amorphous InGaZnO4 of low density (5.53 g/cm³), O atom (bonded to 2 In and 2 Zn at 1.92 to 2.30 Å), defect-free, quenched sample 8 / LAK on r²SCAN geometries (remark: such values missed their lab check; a learned potential made the glass) / C_Q (e²qQ/h) of ¹⁷O 2.25 MHz